DFT-LDA predicts that an anatase cell of 8 TiO₂ units in which magnesium replaces 1 of the titanium atoms and 1 oxygen atom is missing (lowest in energy of the arrangements tried, cell shape and volume relaxed) (remark: the same calculation in r2SCAN+rVV10 missed its lab check; the anatase cell is probably only metastable; these methods wrongly put other TiO2 phases below rutile) has a ΔE vs. rutile of -10.4 meV per formula unit. DFT (PBEsol) predicts that the hcp-Ru asymmetric 70° (10 -6 -4 1)/(8 -6 -2 -9) grain boundary with F impurities (minimum-energy arrangement found, solute density 7.94 atoms nm⁻²) (remark: not checked against measurements; the solute changed the boundary's structure; a lower structure may exist) has an E_seg relative to the most stable site in bulk Ru, averaged per solute atom (negative if bound) of -3.81 eV. LAK on r2SCAN geometries predicts that an O atom (bonded to 3 In and 1 Zn; 2.65 Å from the defect) at interstitial H (charge +1; as a hydroxyl; nearest metals Zn at 2.2 Å, In at 2.5 Å, In at 2.6 Å, Ga at 2.6 Å and In at 2.7 Å) in amorphous InGaZnO₄ (a-InGaZnO₄) (remark: such values missed their lab check; a learned potential made the glass) has a ¹⁷O NMR quadrupolar coupling parameter C_Q of -1.76 MHz. RPBE//r2SCAN+rVV10 gives the reaction Hf(OCH3)3* + Cl* → Hf vacancy + HfCl(OCH3)3(g) at a top Hf atom (originally bonded to 4 O and 3 Cl) on chlorine-terminated m-HfO₂(-111) with a Cl surface density of 9.2 nm⁻² (in-plane supercell area: 1.31 nm2) (remark: not checked against measurements; includes the strain of a crowded layer; may include a rearrangement of the surface) an energy change on desorption of the etch product of 0.22 eV. r2SCAN+rVV10//rev-vdW-DF2 predicts that SiH3CH3 adsorbed on Si-terminated NiSi2(111) (remark: the same calculation in rev-vdW-DF2 missed its lab check) has an adsorption energy, with more negative values meaning stronger binding of -0.28 eV and a formation energy relative to CH₄(g), SiH₄(g) and H₂(g) of -0.02 eV. r2SCAN+rVV10 predicts that the reaction AsH2C(CH3)3(g) → AsHC(CH3)3* + H* (dissociative adsorption) at neighbouring atoms of two dimers in one row (bare Si and bare Si) on clean (001) surface of silicon with 2×1 periodicity (2.36 nm² simulation cell) (remark: not checked against measurements; the path was followed in a higher electronic state) has an E_rxn (product vs. separated reactants) of -2.48 eV. transition-state theory on optB88-vdW//r2SCAN+rVV10 gives the reaction O-H* + Hf(NMe2)4 → O-Hf(NMe2)3* + HNMe2 (Hf(NMe2)4 = tetrakis(dimethylamido)hafnium) at a full inhibitor layer of aniline (bound by aniline + OH* → C6H6N* + H2O; 3.6 per nm²) on wurtzite-type CoO(0001) surface with a bridging OH coverage of 5.7 nm⁻² (model of the native oxide of Co) (surface cell area 1.40 nm², p = 10 Pa) (remark: not checked against measurements; a product has no bond to the surface, and might desorb; a surface atom is drawn up, over an unknown barrier; this method nearly closes the oxide's gap; with estimated vibrations) a log10(k_rev/s⁻¹) at 250 °C of 2.7. r2SCAN ΔSCF on r2SCAN+rVV10 geometries gives a surface O atom (bonded to 2 Al, and to Si of the adsorbate; 0.2 Å above the adsorbate-free surface's top heavy atom) beside intact adsorbed SiH2I2 on bare α-Al2O3(0001) (coverage 0.73 per nm²) (remark: its lab check passed, but had no case like this; at best metastable, as a reacted form is lower) an O 1s BE (vs. E_vac of the adsorbate-free surface, one-point calibration to experiment) of 537.28 eV, an O 1s chemical shift referenced to the substrate's own O 1s line of 1.95 eV, an O 1s BE shift from the substrate line (initial-state part only) of 1.97 eV and a relaxation contribution to the O 1s chemical shift with respect to the substrate peak of -0.02 eV.